DFT results

Compound & Space group & Method & Remark & Energy relative to the composition-weighted average of NiAl and CoAl in their Pm-3m forms [meV atom⁻¹] \\
\hline
CoNiAl2 & P4/mmm & PBE & doubtful: it includes the strain energy of another functional's geometry & 14.26 \\